Crystal, Space group, Case, Method, Remark, Result
aqueous [RuO2(C3H3O4)(OH)(H2O)], -, "trigonal bipyramidal, triplet, ligand bound by 1 carboxyl O, protonated at carboxyl O; ligand, in any protonation state: malonate", B3LYP-D4/C-PCM with no outer waters, -, Ru–O(carboxyl) bond length 1.998 angstrom; d(Ru–O_oxo) 1.712 angstrom; Ru–O distance to the hydroxido ligand 1.867 angstrom; Ru–OH₂ distance 2.125 angstrom
gaseous AsH2Et, -, name: ethylarsine, binary-encounter-Bethe (BEB) theory on G0W0 levels//ωB97X-D3(BJ), not checked against measurements, ionization rate constant Kiz for Maxwellian electrons at Te = 2 eV 3.3e-16 m³/s; ionization rate constant Kiz for Maxwellian electrons at Te = 3 eV 2.6e-15 m³/s; ionization rate constant Kiz for Maxwellian electrons at Te = 5 eV 1.7e-14 m³/s; ionization rate constant Kiz for Maxwellian electrons at Te = 10 eV 8.4e-14 m³/s
solid Y(ptac)3(bipy), -, "molecular crystal, space group P-1, 2 formula units per primitive cell, hypothetical packing copied from the Er analogue", rev-vdW-DF2, -, mean Y–O bond distance 2.324 angstrom; mean Y–N bond distance 2.538 angstrom; shortest intermolecular d(O···H) 2.45 angstrom; shortest intermolecular d(F···H) 2.43 angstrom; shortest intermolecular d(C···H) 2.74 angstrom; shortest intermolecular d(Y···C) 4.17 angstrom
alpha-aluminum(III) oxide, "R-3c, No. 167", "Mg(Al)-Zn(Al) pair, charge +1, spin 3/2, about C1 symmetry, nucleus: O with 2 Al at 1.85 to 1.93 Å, 1 Mg at 1.95 Å and 1 Zn at 1.98 Å, 4.2 Å from the atom with the most spin", PBEsol on HSE06 geometries, -, isotropic hyperfine interaction with the oxygen-17 nucleus -7.85 MHz; A_dip(¹⁷O) (A∥ = A_iso + 2A_dip) -12.3 MHz; e²qQ/h for ¹⁷O -4.81 MHz; ∫(ρ↑ − ρ↓) dV over the atom's Voronoi cell 0.285 electrons
"θ_O = 0.5 ML on W(110), threefold hollow sites, (2×1)", -, "band of the symmetric Si-C stretch of CH3 bonded to Si (one mode per cell) at the reacting site after the step SiMe3(NMe2) → SiMe3* + NMe2*, 1.1 nm² cell", DFT (PBEsol), such values missed their lab check in r2SCAN+rVV10; the product may have lower forms, harmonic vibrational frequency 616 cm^-1
reaction Ir(EtCp)(chd)* → Ir(EtCp)* + chd* on Ir(111) precovered with 5.6 NH per nm², -, "1.61 nm² cell, chd: 1,3-cyclohexadiene", RPBE//rev-vdW-DF2, "the surface itself rearranges; counts from the reactant's rearranged layer; the top may be too high, as its layer is in a higher form than the reactant's; the search may have missed a lower arrangement of the layer; the clean surface's value is doubtful; DFT didn't follow the whole path; it binds differently on the clean surface", difference in gas-referenced transition-state energy between the covered and clean surfaces (covered − clean) 1.65 eV
zircon (ZrSiO₄), -, "Hᵢ-Hᵢ pair, charge 0, C2 symmetry, local vibrational mode: the 2nd highest of 2, mainly a rattling of the whole H2 molecule", HSE06 at r²SCAN's lattice, -, harmonic frequency 1192 cm^-1
h-boron nitride, -, "N(B), net spin 0 μB at charge +2 and 1 μB at charge +1", hybrid DFT (HSE06), such values missed their lab check, "reorganisation energy λ for q = +2, starting at the q = +1 equilibrium geometry 0.45 eV; Huang–Rhys factor S for relaxation in charge state +2 from the geometry of charge state +1 3.5; effective vibrational quantum ħΩ at charge +2 along the generalized coordinate Q between charge states +2 and +1 117 meV; reorganisation energy λ for q = +1, starting at the q = +2 equilibrium geometry 0.49 eV; Huang–Rhys factor S for relaxation in charge state +1 from the geometry of charge state +2 3.7; effective vibrational quantum ħΩ at charge +1 along the generalized coordinate Q between charge states +2 and +1 121 meV"
OH-terminated α-cristobalite SiO₂(101) bearing 4.9 single Si–OH groups per square nanometer, -, "C atom (in C2H6OSSb; bonded to 2 H, O and C) of the adsorbed product of the step O-Sb(OEt)2* + H2S → O-Sb(OEt)(SH)* + EtOH (earlier: Sb(OEt)3 binds at O-H and loses OEt as EtOH), coverage 0.61 per nm²", r²SCAN on r²SCAN+rVV10 geometries, the product may have lower forms, ground-state Bader charge of C 0.47 e
N₂ adsorbed on Ru(0001) precovered with 0.6 cymene per nm², -, "1.59 nm² cell, cymene: p-cymene", rev-vdW-DF2, -, shortest N–Ru bond length between adsorbate and surface 1.96 angstrom; nitrogen–nitrogen bond length in the adsorbate 1.12 angstrom
cleavage of the Ta–O bond by the oxygen atom of NH₂OH in a TaO(OH)₂-OTaO(OH)₂ cluster representing Ta₂O₅ in water, -, "3 further explicit waters, etchant at 1 mol/L, a path on which the metal first binds the new group", PBE0-D3(BJ)/SMD//B3LYP-D4, "this method missed its lab check; includes the metal's uptake of water; the metal may hold too few waters; forms with a further bridge, which can be much lower, were left out", "G(reactant complex) − G(separated reactants) at 25 °C -60.0 kJ mol⁻¹; ΔG‡(TS1) vs. separated reactants (Ta–O formation + H transfer, 25 °C) -50.2 kJ mol⁻¹; free-energy difference at 25 °C (first intermediate, with the bond intact and a non-water entering group attached to the metal, minus separated reactants) -85.3 kJ mol⁻¹; ΔG of TS2 vs. separated reactants (H transfer, 25 °C) -57.1 kJ mol⁻¹; Gibbs free energy of the second intermediate (bond intact, new non-water ligand on the metal) relative to the separated reactants at 25 °C -60.8 kJ mol⁻¹; Gibbs free energy of TS3 (Ta-O bond cleavage) relative to the separated reactants at 25 °C -28.7 kJ mol⁻¹"
"indium zinc oxide (amorphous, 2 In per 1 Zn)", -, "O atom (bonded to 2 In and 2 Zn; 3.17 Å from the defect) at an O vacancy holding two H (charge 0; as two H on metals; the missing O was bonded to 4 In; nearest metals In at 1.7 Å, In at 2.4 Å, In at 2.4 Å, In at 2.8 Å and Zn at 3.7 Å)", DFT (r2SCAN), such values missed their lab check; a learned potential made the glass; includes a lasting rearrangement of the glass, nuclear quadrupole coupling constant C_Q of ¹⁷O 1.90 MHz; asymmetry parameter of the nuclear quadrupole interaction 0.54
fluorinated anatase TiO₂(101) carrying 10.3 F/nm², -, "reaction Ti* + 4 F* + 3 H(Me2amd)(g) → Ti vacancy + TiF(Me2amd)3(g) + 3 HF(g) (Me2amd = N,N'-dimethylacetamidinate) at a top Ti atom (originally bonded to 4 O and 2 F), 1.16 nm² cell", r²SCAN+rVV10, this method missed its lab check on which materials etch, energy of the overall reaction per atom removed 5.41 eV
amorphous Ga-Zn oxide (Ga:Zn = 1:2), -, "O atom (bonded to 1 Ga and 2 Zn; 3.43 Å from the defect) at interstitial H (charge +1; as a hydroxyl; nearest metals Zn at 2.4 Å, Zn at 2.5 Å, Ga at 2.6 Å, Zn at 2.7 Å and Ga at 3.4 Å)", LAK on r²SCAN geometries, such values missed their lab check; a learned potential made the glass; includes a lasting rearrangement of the glass, nuclear quadrupole coupling constant C_Q of ¹⁷O 5.09 MHz
beta-Ga2O3, C2/m, "Ca on Ga's site next to F on O's site, charge +1, spin 1/2, on the O site with 3 Ga at a mean 1.91 Å and the Ga site with 6 O at a mean 2.00 Å, about C1 symmetry, nucleus: Ga with 6 O at 1.93 to 2.07 Å, 2.07 Å from the atom with the most spin", r²SCAN on HSE06 geometries, -, e²qQ/h for ⁶⁹Ga 12.6 MHz; ∫(ρ↑ − ρ↓) dV over the atom's Voronoi cell -0.006 electrons
bare (110)-oriented RuO₂ surface, -, "ordered monolayer of the carboxylic acid C13H26O2 (R-COOH → RCOO* + H*, R = dodecyl, H* on a surface anion), 2.55 molecules per nm², 1 per cell", rev-vdW-DF2, "this kind of calculation missed its lab check; r2SCAN+rVV10's magnetism here may be an artefact; such tilts were far too large; without spin, though the layer may be magnetic", chain tilt θt away from the perpendicular to the surface 62 °
gas-phase protolysis Rh(CH2CHCH2)3 + CH3C(O)OH → Rh(CH2CHCH2)2(CH3C(O)O) + CH3CHCH2, -, -, ωB97M-V//ωB97X-D3(BJ), -, Eckart transmission coefficient for the highest-energy transition state at 100 °C 3.9; Eckart transmission coefficient for the highest-energy transition state at 200 °C 2.2; Eckart transmission coefficient for the highest-energy transition state at 300 °C 1.7; Eckart transmission coefficient for the highest-energy transition state at 400 °C 1.5
reaction Mo((CH3)3CN)2(N(CH3)2)2* → Mo((CH3)3CN)2(CH3NCH2)(N(CH3)2)* + H* on Si-terminated tetragonal MoSi2(112) precovered with 19.4 Mo per nm², -, 1.65 nm² cell, rev-vdW-DF2, "this method missed its lab check on clean surfaces' barriers; the clean surface was searched harder than the layer; only an estimate, as no saddle converged", difference in gas-referenced transition-state energy between the covered and clean surfaces (covered − clean) -4.07 eV
W on an Al site at the Σ5 (310)[001] symmetric tilt grain boundary of θ-phase CuAl₂, -, "substituting for Al 1.4 Å from the boundary plane, one solute atom per 0.91 nm²", DFT (r2SCAN), not checked against measurements, "segregation energy E_seg (zero: solute substituting in bulk CuAl₂, negative: bound) -0.30 eV"
transition state of the gas-phase ligand exchange Sc(Me-amd)Cp2 + SiH3N(CH3)2 → Sc(N(CH3)2)Cp2 + SiH3N(C(CH3)(NCH3))(CH3), -, "singlet path, step 1 of 2; Me-amd: N,N'-dimethylacetamidinate", ωB97X-D3(BJ), -, absolute frequency of the imaginary mode 59 cm^-1; Hirshfeld group charge Q of the atoms originating from the first reactant -0.12 e
gas-phase reaction TiEt4 + H2S → TiEt3(SH) + C2H6, -, -, ωB97M-V//PBE0-D3(BJ), not checked against measurements; the barrier from the reactants' complex may be much higher, "enthalpy of activation at 298 K (one step, relative to separated reactants) 31.2 kJ mol⁻¹; GTS − ΣG(separated reactants) at 298 K and 1 bar, one step 86 kJ mol⁻¹; GTS − ΣG(separated reactants) at 500 K and 1 bar, one step 122 kJ mol⁻¹; GTS − ΣG(separated reactants) at 700 K and 1 bar, one step 157 kJ mol⁻¹"
gaseous Ni(MeCp)(OH), -, name: hydroxo(methylcyclopentadienyl)nickel, G0W0@ωB97X-D3(BJ)//ωB97X-D3(BJ), not checked against measurements, "binding energy of the occupied level numbered 1 from the HOMO, degenerate sets counted once 8.2 eV; binding energy of the occupied level numbered 2 from the HOMO, degenerate sets counted once 9.1 eV; binding energy of the occupied level numbered 3 from the HOMO, degenerate sets counted once 9.4 eV; binding energy of the occupied level numbered 4 from the HOMO, degenerate sets counted once 9.7 eV; binding energy of the occupied level numbered 5 from the HOMO, degenerate sets counted once 9.9 eV; binding energy of the occupied level numbered 6 from the HOMO, degenerate sets counted once 10.0 eV"
the third transition state in the aqueous cleavage of the Si-O bond of Si(OH)2-O in the ring Si(OH)2O(SiH2O)3 (a cluster model of SiO2) by H2PO4⁻, -, "3 further explicit waters, etchant at 1 mol/L, associative path; at this point: Si-O breaks", ωB97M-V/SMD//B3LYP-D4, -, Wiberg bond index of the Si–O bond to the leaving group 0.22; central Si atomic charge (IAO) 1.89 e; leaving-oxygen IAO charge -0.86 e
antipolar orthorhombic Pbca Hf₀.₅Zr₀.₅O₂ with a magnesium cation fraction of 6.25% and a compensating oxygen-vacancy concentration of 3.12% of O sites, -, "clamped to the polar phase's (001) plane at 0% biaxial strain, in its own lowest orientation, one quasi-random Hf15Zr15Mg2O62 cell", DFT (PBEsol), not checked against measurements, shortest lattice parameter of the pseudocubic cell 5.040 angstrom; middle pseudocubic lattice parameter 5.067 angstrom; longest pseudocubic lattice parameter 5.214 angstrom